DFT results

Ru2Mo5 (C2/m) by GGA-PBEsol → density of states within about 0.2 eV of the Fermi level 0.916 states/eV per atom